compound	space group	case	functional	remark	result
orthorhombic Nb8Ta4O28ClF3	Cmmm	-	HSE06	-	net magnetic moment μ 0.00 Bohr magnetons per atom
tetragonal CuTiHf	P4/nmm	-	r2SCAN	-	volume per atom 16.8 Å³ per atom
orthorhombic Sc4PS2	Cmcm	-	r2SCAN	-	formation energy from the elements -1.69 eV/atom
orthorhombic InCoZr	Pmma	-	r2SCAN+rVV10	-	density 8.31 g/cm^3; formation energy ΔE_cp relative to the most competing phases 50 meV atom⁻¹; cohesive energy (E_coh) 4.86 eV/atom; electronic density of states at the Fermi level N(E_F) 0.54 per eV per atom
monoclinic ZnGeAsP	Cc	-	r2SCAN	-	net magnetic moment μ 0.00 Bohr magnetons per atom
SrNi2Ga2	Fddd	-	r2SCAN, with faces that a learned potential relaxed and DFT didn't	-	E_f (5 nm NP, from slabs relaxed by MLIP, not DFT) -0.247 eV/atom
orthorhombic IrYSi	Pnma	-	r2SCAN	-	volume per atom 17.9 Å³ per atom
(001) monoclinic AlGaSr3P4 surface	C2	-	r2SCAN+rVV10	-	γ_surf 0.80 J m-2
tetragonal CdMgSe2	P-4m2	As replacing Se	the study of a defect (r2SCAN+rVV10, along one configuration coordinate)	-	full width at half maximum of the defect emission at room temperature 0.37 eV; defect electron-phonon coupling strength (Huang-Rhys S) 15.7
orthorhombic IrTm7S5	Cmc21	-	HSE06	4f levels left out	theoretical band gap 0.00 eV
orthorhombic ZnYCsTe3	Cmcm	-	G0W0@r2SCAN (with r2SCAN's spin-orbit coupling added)	-	theoretical difference between the direct and fundamental band gaps (G0W0+SOC) 0.01 eV
triclinic RePd15Se32	P-1	-	r2SCAN	-	theoretical band gap 0.00 eV